First-principles data

When CoInTaS3 in #11 is calculated with HSE06, the theoretical direct band gap is 0.90 eV.
When SrRuF6 in R-3m is calculated with HSE06, the theoretical direct band gap is 2.54 eV.
When gold(I) chloride in #138 is calculated with HSE06, the theoretical direct band gap is 2.92 eV, the theoretical SOC-corrected band gap is 2.84 eV and the theoretical min. direct gap (incl. SOC) is 2.84 eV.
When NaNpOsO6 in #163 is calculated with HSE06, the theoretical direct band gap is 2.10 eV.
When Ag4ClF3 in #59 is calculated with HSE06, the theoretical direct band gap is 2.19 eV and the theoretical SOC-corrected band gap is 1.36 eV.
We ran HSE06 on KScGe2O6 in #15 and found that its theoretical direct band gap is 5.69 eV and its theoretical SOC-corrected band gap is 5.62 eV.
When C15H14O4S in #2 is calculated with HSE06, the theoretical direct band gap is 3.14 eV and the theoretical SOC-corrected band gap is 3.08 eV.
When RbPbVCl6 in P312 is calculated with HSE06, the theoretical direct band gap is 2.52 eV and the theoretical SOC-corrected band gap is 2.47 eV.